α-cristobalite SiO2(101) with 4.9 single Si-OH groups per nm², reaction O-BEt2* + O3 → O-BEt(OOOEt)* (oxidant's insertion; following O-H* + BEt3 → O-BEt2* + C2H6; the grafted B is bonded to one O of the surface), A = 1.63 nm² per surface cell by rev-vdW-DF2//r2SCAN+rVV10 (remark: not checked against measurements; a state may be no true minimum; an electron probably moves on adsorption; the surface has already gained unpaired spins) -> adsorption energy before reaction, E(adsorbed) − E(separated) -0.80 eV
hafnon (hafnium silicate), Si-on-Hf antisite defect, total spin moment of 2 μB in the +2 charge state and 1 μB in the +1 charge state by r2SCAN meta-GGA (remark: the same atoms are lower as another defect; one charge would lose its carrier to a band; this method missed its lab check) -> E(+2/+1) - E_VBM -0.31 eV, E_CBM - E(+2/+1) 6.30 eV